insertion reaction SiH(CH3)3 + SiHCl → CH3Si(CH3)2SiH2Cl in the gas phase by transition-state theory with Eckart tunneling on ωB97M-V//ωB97X-D3(BJ) (remark: this method missed its lab check on rates; overstated, as the saddle lies below the reactants; may be far slower at low pressure) -> log₁₀ of the rate coefficient in cm³ molecule⁻¹ s⁻¹ at 100 °C in the high-pressure limit -13.4, log₁₀ of the rate coefficient in cm³ molecule⁻¹ s⁻¹ at 200 °C in the high-pressure limit -13.6, log₁₀ of the rate coefficient in cm³ molecule⁻¹ s⁻¹ at 300 °C in the high-pressure limit -13.7, log₁₀ of the rate coefficient in cm³ molecule⁻¹ s⁻¹ at 400 °C in the high-pressure limit -13.7